triclinic CsSnGaF₆ (No. 1), neutral point defect Fᵢ, simulation box of 27 atoms | DFT-PBEsol | greatest distance moved by any host atom 0.266 Å
V4HfTiO10 (Amm2), S substituting for O (next to 1 Hf and 2 V), 1 in 30 | DFT-PBEsol | electronic density of states near the Fermi level (within about 0.4 eV) 0.581 states/eV per atom | spin polarization near the Fermi level 94.33 % | total spin moment per cell 24 Bohr magnetons | largest on-site spin moment 1.541 Bohr magnetons
Y₆Al₂C, (111) film, approximately 11 Å thick, indexed in the ordered unit cell, with Ga on the outermost Al sites | hybrid DFT (HSE06) (remark: doubtful: this k-mesh is coarse for a metal) | vacuum work function 3.53 eV
monoclinic SrPt₂InSb (No. 11) | DFT (r2SCAN) | closest atom–atom distance 2.616 Å
Hf2CSn (R3m), neutral Hf vacancy (site 2 of 2), 28-atom cell | DFT (r2SCAN) | mean outward displacement of first-shell atoms from the defect site 0.103 Å | greatest distance moved by any host atom 0.105 Å
trigonal Mg₄SnSiO₈ (No. 156), neutral point defect V_O (site 3 of 4), simulation box of 42 atoms | GW (G0W0 from r²SCAN) | computed max. energy gap near EF 4.378 eV | computed HOMO-LUMO gap 4.378 eV
tetragonal YZrN₂ (No. 123), point defect In_Y, 1 out of 8 | r²SCAN+SOC | electronic density of states near the Fermi level (within about 0.4 eV) 0.217 states/eV per atom
ullmannite-type IrSbSe | HSEsol | median optical transition energy 4.177 eV
orthorhombic ScAlTa₂O₈ (No. 65) | r²SCAN+rVV10 | formation energy from the elements -3.34 eV/atom
monoclinic Cu₂Al₂Se₃Te (No. 5), point defect Bi_Se (site 2 of 2), 1 out of 12 | DFT (r2SCAN) | unit-cell parameter a 12.72 Å | lattice constant b 5.725 Å | length of lattice vector c 5.743 Å | average distance from the impurity site to the 4 nearest atoms 2.644 Å | relative change in mean atomic volume 2.087 %
tetragonal ordered Mg₀.₂Cd₀.₈O (No. 139) | DFT-PBEsol | elastic stiffness coefficient c33 218.0 GPa | elastic stiffness coefficient c44 53.66 GPa | Poisson's ratio (Hill) 0.334 | speed of sound (longitudinal, polycrystalline) 5.414 km/s | polycrystalline shear wave velocity 2.701 km/s | elastic Debye temperature θD 390.4 K
La3ZnO (Imma), neutral O vacancy, 30-atom cell, from the pure elements | r²SCAN+rVV10 | formation energy 7.09 eV
tetragonal LaCoGe₃ (No. 107), point defect Ga_Ge (5-fold site), 1 out of 15 | hybrid DFT (HSE06) | electronic density of states near the Fermi level (within about 0.4 eV) 0.269 states/eV per atom
monoclinic Ba₂Sr₂Au₄As₃P (No. 5) | DFT-PBEsol (remark: doubtful: it relaxed to a cell whose proportions differ from the given one's by over 8%) | formation energy from the elements -0.84 eV/atom
monoclinic Au₅Cu₂(001) slab (No. 15), film thickness 10.8 Å | hybrid DFT (HSE06) | computed energy band gap 0.00 eV
tetragonal Hf₂Ge (No. 140), point defect Ta_Hf, 1 out of 16 | vdW-DF2 (remark: doubtful: it includes the strain energy of another functional's geometry) | ΔE_sub 0.52 eV